DFT results

delafossite CuAlO<sub>2</sub> [R-3m, #166] (+1% biaxial strain in the (10-10) plane) was studied in mBJ, where its computed energy gap equals 2.05 eV.
ReMo<sub>2</sub>Se<sub>2</sub>Te<sub>4</sub> [P-6m2, #187] was studied in rVV10 (remark: without LO-TO splitting), where its ω<sub>max</sub>(Γ) equals 274 1/cm.
NaHg<sub>2</sub>GaS<sub>4</sub> [I-42m, #121] was studied in MS1, where its enthalpy of formation equals -0.58 eV/atom.
Within PBEsol+D3(BJ), InAl<sub>3</sub>P<sub>2</sub>As<sub>2</sub> [R3m, #160] (+2% biaxial strain in the (0001) plane) is found to have a computed energy gap of 1.24 eV.
Within rVV10, WMo3SSe7 [P3m1] (remark: without LO-TO splitting) is found to have an ω<sub>max</sub>(Γ) of 407 1/cm.
Within BEEF-vdW, ZrPt<sub>2</sub>S<sub>2</sub>Te<sub>4</sub> [P3m1, #156] is found to have a mean atomic volume of 26.2 Å^3/atom.
Ta<sub>2</sub>W<sub>2</sub>Ru [P-1, #2] was studied in GGA-PBEsol, where its a-axis length equals 2.788 Å, its lattice parameter b equals 4.408 Å, its unit cell dimension c equals 6.906 Å, its ρ equals 17.32 g/cc, its ⟨d<sub>NN</sub>⟩ equals 2.700 Å and its average nearest-neighbor distance around Ru (CN = 8) equals 2.747 Å.
TiMo<sub>2</sub>Se<sub>6</sub> [P3m1, #156] (-1.5% biaxial strain in the (0001) plane, other dimensions held) was studied in MS-B86bl, where its computed energy gap equals 0.00 eV.